DFT results

## Rh(EtCp)(cod) adsorbed on Rh(111) precovered with 1.3 (EtCp) per nm², 1.57 nm² cell, cod: 1,5-cyclooctadiene
rev-vdW-DF2 results
remark: this method missed its lab check on clean surfaces
adsorption energy (negative values indicate binding): -1.28 eV
change in adsorption energy relative to the clean surface (positive = weaker binding): 0.28 eV

## amorphous InGaZnO4 cooled from the melt at 270 K/ps, In atom (bonded to 6 O; 3.97 Å from the defect) at an O vacancy (charge 0; the missing O was bonded to 1 In, 1 Ga and 2 Zn; nearest metals Zn at 1.7 Å, Zn at 1.7 Å, Ga at 1.7 Å, In at 2.4 Å and In at 3.4 Å)
r2SCAN meta-GGA results
remark: such values missed their lab check, which had only other elements; a learned potential made the glass; includes a lasting rearrangement of the glass
C_Q(¹¹⁵In): -145 MHz
quadrupolar asymmetry: 0.56

## reaction Ta((CH3)3CN)(N(CH3)2)3(g) + 9/2 [AlH(CH3)2]2(g) → Al3Ta(s) + 6 Al(CH3)3(g) + (CH3)3CNH2(g) + 3 CH3NCH2(g) + 5 H2(g)
r²SCAN+rVV10//rev-vdW-DF2 results
remark: this method missed its lab check, putting depositions too far uphill
reaction energy (electronic): 6.37 eV
ΔG at 200 °C with each gas at 1 bar: -0.79 eV
ΔG at 300 °C with each gas at 1 bar: -2.13 eV
ΔG at 400 °C with each gas at 1 bar: -3.48 eV

## gas-phase dissociative electron attachment e⁻ + SbCl2(SMe) → SbCl(SMe) + Cl⁻
PBE0-D3(BJ)//ωB97X-D3(BJ) results
remark: not checked against measurements
thermochemical threshold at 0 K: -0.14 eV